Calculations on cyclo[C(C(C)(CH3))CHCC(CH2)CHCH]* + O* → cyclo[C(C(C)(CH3))CCC(CH2)CHCH]* + OH* on Ru(0001) with rev-vdW-DF2 (remark: not checked against measurements) yield a reaction energy with each species adsorbed separately of 1.03 eV.
With r2SCAN ΔSCF, we obtain for an In atom (with a share of the trapped electrons; neighbours O at 2.06, 2.20 and 2.25 Å; nearest metal Zn at 2.48 Å; 4.01 Å from the defect) at interstitial H (charge -1; as a hydroxyl; nearest metals Zn at 2.2 Å, Zn at 2.4 Å, In at 2.8 Å, Ga at 2.9 Å and Zn at 3.1 Å) in amorphous-phase InGaZnO4 (remark: not checked against measurements; a learned potential made the glass; metals trap two of the electrons, and in HSE06 such forms are almost never as stable as charge +1; includes a lasting rearrangement of the glass; without the cell's charged background, about 0.2 eV higher per unit of positive charge) a XPS chemical shift ΔEb of the In 3d level relative to its mean in the defect-free film of -0.50 eV.